| formula | space group | method | formation energy [eV per atom] |
|---|---|---|---|
| SnTiZr | Pnma | r2SCAN | -0.5 |
| AlCu$_{2}$GeS$_{4}$ | I$\bar{4}$2m | r2SCAN | -0.6 |
| WNb$_{7}$ | I4/mmm | r2SCAN | 0.0 |
| Ti3Pd4 | R-3 | r2SCAN | -0.6 |
| K$_{5}$RbO$_{3}$ | C2/m | r2SCAN+rVV10 | -1.1 |
| Sn$_{3}$GaNi$_{12}$ | P4/mmm | r2SCAN | -0.2 |
| Al$_{6}$Ir$_{5}$La$_{3}$ | Pmmn | r2SCAN | -0.9 |
| Pd$_{2}$Mg$_{4}$Y$_{5}$ | Pbam | r2SCAN | -0.4 |
| AgYSiS$_{4}$ | P2$_{1}$/m | r2SCAN | -1.2 |
| MnNbTa | I4mm | r2SCAN | 0.0 |
| KAgPS3 | C2/m | r2SCAN+rVV10 | -0.7 |
| Al$_{2}$Li$_{2}$Te$_{3}$Se | C2 | r2SCAN+rVV10 | -0.9 |
| AmS3 | P21/m | r2SCAN+rVV10 | -1.2 |
| MnNaBr$_{3}$ | R$\bar{3}$ | r2SCAN+U+rVV10 | -1.5 |
| Pa$_{2}$Ag$_{2}$BaO$_{7}$ | Immm | r2SCAN | -2.8 |
| NpAgKBr$_{6}$ | P$\bar{3}$1c | r2SCAN+rVV10 | -1.4 |
| Zr$_{4}$BS$_{3}$ | Cmmm | r2SCAN | -1.6 |
| BaLaSe2F | P4/nmm | r2SCAN+rVV10 | -2.9 |
| NaN$_{4}$H$_{12}$B | Cc | r2SCAN | -0.2 |
| In$_{3}$ZnPd$_{4}$ | P4/mmm | r2SCAN | -0.6 |
| Cr$_{6}$WV$_{5}$ | Cmmm | r2SCAN | 0.0 |
| Ca2Pd2Hg | Immm | r2SCAN | -0.7 |
| NpOF | Pmmn | r2SCAN | -3.8 |
| Sn$_{2}$Pd$_{5}$ | Ibam | r2SCAN | -0.5 |
| IrDyGe | Pnma | r2SCAN | -1.0 |
| InKCs$_{2}$As$_{2}$ | Ibam | r2SCAN+rVV10 | -0.7 |
| Sc3Pd2Ga4 | C2/m | r2SCAN | -0.8 |
| Ca2Pd5Au5 | Pmmm | r2SCAN | -0.5 |
| ScRhF6 | R-3 | r2SCAN | -3.0 |
| Bi$_{4}$ZnMgCa$_{2}$ | I$\bar{4}$m2 | r2SCAN+rVV10 | -0.6 |
| Y2NiAg3 | Pmm2 | r2SCAN | -0.2 |
| La2Pt3ZnSn4 | P-4m2 | r2SCAN | -0.9 |